First-principles data

Task: estimate the HSE06 on r2SCAN+rVV10 geometries result for an unsupported w-ZnO(0001) film (P6_3mc, 2 cation layers) (2×2 cell, with 2 × (OH⁻ added on the positive face and H⁺ added on the negative face) per 36 Å² cell) (remark: this method missed its lab check; sensitive to the arrangement of H; the k-mesh can miss a band edge).
Answer: IE from the bulk valence band edge (P⁺ face) 5.03 eV and depth of the bulk valence band maximum below the vacuum level of the negative polar face 6.12 eV

Q: What does transition-state theory on HSE06-D3(BJ)//r2SCAN+rVV10 give for the reaction [C2H5O]* + MoCl5 → Cl* + [C2H5O]MoCl4 at a full inhibitor layer of ethanol (bound by EtOH + OH* → C2H5O* + H2O; 3.4 per nm²) on amorphous MoO3 with an OH density of 4.1 nm⁻², as a model of native Mo oxide (1.46 nm² cell, gas at 10 Pa) (remark: not checked against measurements; in the adsorbed product the ligand only bridges to the surface; one patch of a glass that a learned potential made; with estimated vibrations)?
A: The log10 k_des (k_des in s⁻¹) for the gaseous product at 400 °C is 12.9.

Q: What does HSE06 ΔSCF on r2SCAN+rVV10 geometries give for a Hf atom (bonded to 4 F, and to 3 O of the surface) of intact adsorbed HfF4 on hydroxyl-covered (0001) face of alpha-Al2O3 bearing 15.3 bridged OH groups per square nanometre (coverage 0.73 per nm²) (remark: its lab check passed, but had no case like this; its calibration, in a metal, may not carry over; less sure for a transition metal in a compound)?
A: The Hf 4f7/2 XPS binding energy referred to the vacuum level of the surface before adsorption and calibrated to a single measured peak is 20.85 eV.

Q: What does r2SCAN+rVV10 give for HCl/MgO(100), clean surface (coverage 0.71 per nm², reacted: split into Cl (on Mg) and H (on O), 1 Cl-H bond opened)?
A: The nonlocal correlation contribution to the adsorption energy (dispersion) is -0.11 eV.

Q: What does rev-vdW-DF2 give for the reaction Mo(OH)* → Mo* + OH* on Si-terminated Mo3Si(110) (remark: this method puts whole depositions too far uphill)?
A: The energy change of the surface reaction, each species adsorbed on its own is 0.55 eV.

Q: What does ωB97M-V/SMD//B3LYP-D4 give for the second transition state in the aqueous cleavage of the Si-C bond of Si(OH)3-CH2SiH3 (a cluster model of SiC or SiCO) by OH⁻ (1 further explicit water, etchant at 1 mol/L, associative path; at this point: Si-C breaks and H transfer)?
A: The Wiberg index of the scissile Si–C bond to the leaving group is 0.16, the IAO partial charge of the central Si is 1.90 e and the charge of the departing C atom in the intrinsic atomic orbital basis is -1.24 e.

Task: estimate the ωB97M-V/SMD//B3LYP-D4 result for V–O bond cleavage in VO(OH)2-OVO(OH)2 (a cluster model of V2O5) by HF together with H3O⁺ in aqueous solution (3 further explicit waters, etchant at 1 mol/L, its parts already together, a path on which the metal first binds the new group) (remark: this method missed its lab check; includes the metal's uptake of water; the metal may hold too few waters; forms with a further bridge, which can be much lower, were left out).
Answer: electronic energy change from the isolated reactants to the product complex -56.8 kJ mol⁻¹

Q: What does PBE0-D3(BJ) give for the gas-phase reaction Mo(EtCp)(CO)2(NO) → Mo(EtCp)(CO)(NO) + CO (remark: this method missed its lab check)?
A: The bond dissociation enthalpy at 298 K is 227.5 kJ mol⁻¹ and the entropy of reaction, ΔS_rxn (T = 298 K, P = 1 bar) is 152 J/(mol K).

Q: What does rev-vdW-DF2 give for the reaction Al(CH3)2Cl2* + Ir(CO)3* → Ir(CH3)(CO)3* + Al(CH3)Cl2* on the Al/Ir-terminated IrAl(110) surface (remark: this method missed its lab check; further bonds break past the saddle)?
A: The activation energy relative to the separately adsorbed reactants is 1.33 eV.

Task: estimate the transition-state theory on rev-vdW-DF2//r2SCAN+rVV10 result for the reaction SiH2I2 → SiH2I* + I* at a full inhibitor layer of aniline (bound by aniline → C6H6N* + ½ H2; 5.4 per nm²) on Cu (111), bare (1.48 nm² cell, gas at 10 Pa) (remark: not checked against measurements; from a constrained structure, not a true saddle; with estimated vibrations).
Answer: Arrhenius activation energy for reaction from the adsorbed state (400 °C) 3.37 eV, common logarithm of the forward reaction rate coefficient (per second, from the adsorbed state) at 400 °C -11.0 and log10 of the fraction of impinging molecules that react at 400 °C -26.7

Q: What does rev-vdW-DF2 give for a single Cu adatom on clean InAs(110) (remark: the same calculation in r2SCAN+rVV10 missed its lab check on metal adatoms; the adatom is metastable, as it's lower once it enters or rearranges the surface)?
A: The adatom binding energy relative to the free atom (negative = bound) is -2.162 eV.

Task: estimate the r²SCAN result for an extra Na atom in fluorosilicate glass (SiOF) with 7% F (charge +1, mean over cells) (remark: the glass is a bond-switching model).
Answer: Bader charge of Na at the start of migration 0.93 e, total magnetic moment in the initial state of migration 0 Bohr magnetons, distance between Na and the closest neighboring atom in the initial configuration for migration 2.24 Å and strain energy of the glass in the initial state of migration 0.39 eV

Task: estimate the r²SCAN result for V_O in a-In-Ga-Zn-O (In:Ga:Zn = 5:1:3) (168-atom sample no. 2) (remark: a learned potential made the glass; not checked against measurements).
Answer: E_mean over all locally relaxed O sites − E_min (lowest found), charge state +2 1.50 eV and standard deviation of the energy over all O sites at charge +2, each only locally relaxed 0.66 eV

Q: What does r²SCAN give for the bound B–vacancy pair, with the vacancy on the Ni site, in Ni3Al (trinickel aluminide) (space group Pm-3m) (B next to 5 Ni, including the vacancy's formation, B taken from α-rhombohedral B, removed Ni referred to the pure element) (remark: not checked against measurements; run without spin, though r2SCAN would give the crystal moments)?
A: The solution energy without ZPE correction is 0.39 eV.

Task: estimate the r2SCAN ΔSCF on r2SCAN+rVV10 geometries result for a surface Mo atom (bonded to 10 Mo, and to F of the adsorbate; 0.1 Å above the adsorbate-free surface's top heavy atom) beside intact adsorbed HF on bare (110)-oriented molybdenum surface (coverage 0.89 per nm²) (remark: its lab check passed, but had no case like this; at best metastable, as a reacted form is lower).
Answer: Mo 3d5/2 core-level binding energy relative to EF (calibrated against one experimental peak) 227.83 eV, molybdenum 3d5/2 core-electron binding energy shift (ΔCEBE) from the same level in the substrate -0.07 eV, initial-state Mo 3d5/2 chemical shift referenced to the substrate signal 0.08 eV and final-state relaxation term in BE(Mo 3d5/2) − BE(substrate Mo 3d5/2) -0.15 eV

Q: What does HSE06 give for Ni on Ga's site in beta-Ga2O3 (space group C2/m) (charge 0, spin 1/2, on the Ga site with 6 O at a mean 2.00 Å, about C1 symmetry, nucleus: O with 3 Ga at 1.88 to 2.12 Å and 1 Ni at 1.97 Å, 1.97 Å from the atom with the most spin)?
A: The smallest-magnitude principal value of the ¹⁷O hyperfine tensor is -14.3 MHz, the ¹⁷O A-tensor eigenvalue of intermediate magnitude is -14.7 MHz, the ¹⁷O principal hyperfine coupling constant (largest in magnitude) is -16.1 MHz and the core correction A1c to the ¹⁷O Fermi-contact hyperfine coupling is -0.97 MHz.